First-principles data

bare Si(100), with buckled dimers (p(2×2)), N atom (in C6H18N3Sn; bonded to 2 C and Sn) of reacted Sn(NMe2)4 (split into C6H18N3Sn (on Si) and C2H6N (on Si)), coverage 0.85 per nm² by PBEsol ΔSCF on r2SCAN+rVV10 geometries (remark: its lab check passed, but had no case like this; other products may be lower) → N 1s XPS peak position on a binding-energy scale zeroed at the adsorbate-free surface's vacuum level and calibrated with one measured line 403.23 eV
bare AlN(10-10), surface N atom (bonded to 3 Al, and to Zr of the adsorbate; level with the adsorbate-free surface's top heavy atom; one of 2 alike) beside intact adsorbed ZrCl4, coverage 1.08 per nm² by PBEsol ΔSCF on r2SCAN+rVV10 geometries (remark: its lab check passed, but had no case like this) → N 1s XPS peak position on a binding-energy scale zeroed at the adsorbate-free surface's vacuum level and calibrated with one measured line 401.67 eV, N 1s binding energy shift relative to the substrate peak 0.31 eV
pristine Ru(0001), N atom (in NH2; bonded to 2 H, and to 2 Ru of the surface) of the adsorbed product of the step NH3 → NH2* + H* (NH3 dissociates at a bond to H), adsorbed at an areal density of 0.99/nm² by PBEsol ΔSCF on r2SCAN+rVV10 geometries (remark: the product may have lower forms) → N 1s core-level binding energy relative to EF (calibrated against one experimental peak) 398.15 eV
a-Si₃N₄ surface at coverages of 4.3 nm⁻² for NH₂ and 4.3 nm⁻² for NH, N atom (in C6H18HfN3; bonded to 2 C and Hf, and to Si of the surface) of the adsorbed product of the step N-H* + Hf(NMe2)4 → N-Hf(NMe2)3* + HNMe2, adsorbed at an areal density of 0.86/nm² by r2SCAN ΔSCF on r2SCAN+rVV10 geometries (remark: its lab check passed, but had no case like this; one small patch, and a learned potential made the glass; the surface is metastable, as it has a lower form; the product may have lower forms) → N 1s XPS peak position on a binding-energy scale zeroed at the adsorbate-free surface's vacuum level and calibrated with one measured line 402.59 eV, N 1s binding energy shift relative to the substrate peak 1.57 eV, initial-state contribution to the substrate-referenced nitrogen 1s binding-energy shift 1.46 eV, final-state relaxation term in BE(N 1s) − BE(substrate N 1s) 0.11 eV
pristine Ir(111), N atom (bonded to H, C and N) of intact adsorbed benzotriazole, adsorbed at an areal density of 0.98/nm² by PBEsol ΔSCF on r2SCAN+rVV10 geometries (remark: its lab check passed, but had no case like this) → N 1s core-level binding energy relative to EF (calibrated against one experimental peak) 399.65 eV
am-InGaZnO₄ with a surface OH concentration of 6.9 per nm², N atom (bonded to 2 C and Si, and to Ga of the surface) of intact adsorbed SiH3(NMe2), adsorbed at an areal density of 0.86/nm² by r2SCAN ΔSCF on r2SCAN+rVV10 geometries (remark: its lab check passed, but had no case like this; one small patch, and a learned potential made the glass; the surface is metastable, as it has a lower form; partly dissociated, with a bond stretched by over 18%) → N 1s XPS peak position on a binding-energy scale zeroed at the adsorbate-free surface's vacuum level and calibrated with one measured line 403.62 eV
(0001)-oriented crystalline SiO₂ (α-quartz) with 9.7 geminal surface hydroxyls per nm², N atom (in C11H25HfN3; bonded to H, 2 C and Hf; donating an H bond to O; N-C 1.47 to 1.48 Å, N-Hf 2.39 Å) of reacted HfCp(NMe2)3 (turned into C11H25HfN3 (with H2 from the slab, on O)), adsorbed at an areal density of 0.70/nm² by HSE06 ΔSCF on r2SCAN+rVV10 geometries (remark: its lab check passed, but had no case like this; other products may be lower) → N 1s XPS peak position on a binding-energy scale zeroed at the adsorbate-free surface's vacuum level and calibrated with one measured line 406.22 eV
pristine (0001) facet of α-phase Al₂O₃, N atom (in C2H6N; bonded to 2 C, and to Al of the surface) of reacted SiMe2(NMe2)2 (split into C4H12NSi (on Al and O) and C2H6N (on Al)), adsorbed at an areal density of 0.73/nm² by HSE06 ΔSCF on r2SCAN+rVV10 geometries (remark: its lab check passed, but had no case like this; other products may be lower) → N 1s XPS peak position on a binding-energy scale zeroed at the adsorbate-free surface's vacuum level and calibrated with one measured line 402.01 eV
TiN(111) covered by 2/3 ML O + 1/3 ML OH, both on the N sites that continue the bulk lattice, N atom (in NH3, which has no bond to the surface; bonded to 3 H; accepting an H bond from O) of reacted NH2 (turned into NH3 (with H from the slab, with no bond to the surface)), adsorbed at an areal density of 1.08/nm² by r2SCAN ΔSCF on r2SCAN+rVV10 geometries (remark: its lab check passed, but had no case like this; an idealized termination; other products may be lower; a charge-transfer final state, so the main line may lie higher) → N 1s core-level binding energy relative to EF (calibrated against one experimental peak) 400.84 eV, N 1s binding energy shift relative to the substrate peak 3.62 eV, final-state relaxation term in BE(N 1s) − BE(substrate N 1s) 3.04 eV
amorphous HfO2 between TiN(001) electrodes, N atom (bonded to 5 Ti at 2.12 to 2.23 Å and 1 Hf at 2.16 Å; 2.9 Å from the defect's centre; in the electrode's outer plane) at an N vacancy (in the electrode's outer plane) in a stack by r2SCAN ΔSCF (remark: atoms' shifts narrowly missed their lab check; one small model of the interface; the stack has a lower, rebuilt form) → N 1s core-level binding energy referenced to EF and calibrated against one experimental peak 397.45 eV, EB(N 1s) − mean EB(N 1s, defect-free electrode interior) 0.32 eV
GaN(0001), with three Cl for every four top Ga atoms by r2SCAN ΔSCF on r2SCAN+rVV10 geometries (remark: its lab check passed, but had no case like this; the slab has an unscreened polarization field) → N 1s binding energy (interior line, about 6 Å deep, referenced to the vacuum level, calibrated to one measured line) 403.50 eV
hydroxylated m-HfO₂(1̄11) with terminal and bridging OH coverages of 2.3 and 2.3 nm⁻², N atom (bonded to 2 H and N, and to Hf of the surface; donating an H bond to O) of intact adsorbed N2H4, adsorbed at an areal density of 0.76/nm² by r2SCAN ΔSCF on r2SCAN+rVV10 geometries (remark: its lab check passed, but had no case like this) → N 1s XPS peak position on a binding-energy scale zeroed at the adsorbate-free surface's vacuum level and calibrated with one measured line 405.63 eV
clean RuAl(110), N atom (bonded to 2 Ru and Al of the surface) of reacted NO (split into N (on Al and Ru) and O (on Al and Ru)), adsorbed at an areal density of 1.00/nm² by PBEsol ΔSCF on r2SCAN+rVV10 geometries (remark: its lab check passed, but had no case like this; other products may be lower) → N 1s core-level binding energy relative to EF (calibrated against one experimental peak) 397.19 eV
pseudomorphic Al0.25Ga0.75N on GaN(0001), mean line of the regular N atoms inside the Al0.25Ga0.75N in a stack by HSE06 ΔSCF (remark: one small model of the interface; the alloy is an ordered stand-in; includes this model's interface dipole) → nitrogen 1s core-electron binding energy (ref. GaN VBM, single-line experimental calibration) 395.19 eV
hydroxylated anatase TiO₂(001) surface (4.7 terminal OH/nm²), N atom (in C11H24HfN3; bonded to 2 C and Hf; N-C 1.44 to 1.45 Å, N-Hf 2.01 Å) of reacted HfCp(NMe2)3 (turned into C11H24HfN3 (with H from the slab, on O)), adsorbed at an areal density of 0.78/nm² by HSE06 ΔSCF on r2SCAN+rVV10 geometries (remark: its lab check passed, but had no case like this; the real surface's full reconstruction is left out; other products may be lower) → N 1s XPS peak position on a binding-energy scale zeroed at the adsorbate-free surface's vacuum level and calibrated with one measured line 402.73 eV
clean CoSi₂(111) surface with Si–Co–Si trilayer termination, N atom (in N2; bonded to N, and to Co of the surface) of reacted N2O (split into N2 (on Co) and O (on Si)), adsorbed at an areal density of 0.91/nm² by r2SCAN ΔSCF on r2SCAN+rVV10 geometries (remark: its lab check passed, but had no case like this; other products may be lower) → N 1s core-level binding energy relative to EF (calibrated against one experimental peak) 400.11 eV